formula, case, theory, remark, static dielectric constant perpendicular to c at fixed strain, static k value along c at fixed strain
wurtzite Al₀.₆₇Sc₀.₃₃N containing 8.33 at.% lanthanum relative to total cations, "(0001) film, in-plane biaxial strain +3%, a single quasi-random Al₂₈Sc₁₆La₄N₄₈ configuration", r²SCAN, not checked against measurements, 11.77, 18.04